DFT results

With r2SCAN, we obtain for Zr2Ni2Zn [P4/mbm] a colour CIELAB (L*) of 78, a colour CIELAB (a*) of -2, a colour CIELAB (b*) of 2 and a colour CIELAB (C*) of 3. Calculations on ZrNiAl4 [Cmcm] with r2SCAN yield a reflectance (450 nm) of 57 %, a reflectance (550 nm) of 59 %, a reflectance (633 nm) of 55 % and a reflectance (650 nm) of 55 %. Calculations on KLu(SeO4)2 [R-3] with r2SCAN yield a volume of 15.4 Å³ per atom. Calculations on Zr3Co2Ru [Cmmm] with r2SCAN yield a permittivity at 633 nm (ε1) of 9.6 and a permittivity at 633 nm (ε2) of 20. Calculations on MgPd14Ga [P4/mmm] with r2SCAN yield an interband ε2 (0.5 eV) of 99, an interband ε2 (0.75 eV) of 68, an interband ε2 (1 eV) of 51, an interband ε2 (1.25 eV) of 35, an interband ε2 (1.5 eV) of 27 and an interband ε2 (2 eV) of 18. With r2SCAN, we obtain for BaIrO3 (barium iridium trioxide) [C2/c] a unscreened plasma energy of free electrons of 1.08 eV, a least unscreened plasma energy over polarisations of 0.82 eV, a lowest plasmon of 1.24 eV, a width of clear window above plasmon of 0.00 eV, a sunlight absorbed by an opaque piece of 75 % and a daylight through a 10 nm film of 68 %. Calculations on NiRh4Ir7 [P-1] with r2SCAN yield a mean Bader basin volume (Ni) of 9.6 Å³, a mean Bader basin volume (Rh) of 13.2 Å³ and a mean Bader basin volume (Ir) of 14.8 Å³. With r2SCAN+rVV10, we obtain for BaAg2SiSe2S2 [C2] a field gradient Vzz (Si) of 1.05 ×10²¹ V/m², a field gradient's asymmetry (Si) of 0.39, a field gradient Vzz (Se) of 22.0 ×10²¹ V/m², a field gradient's asymmetry (Se) of 0.82, a field gradient Vzz (S) of 9.41 ×10²¹ V/m² and a field gradient's asymmetry (S) of 0.81.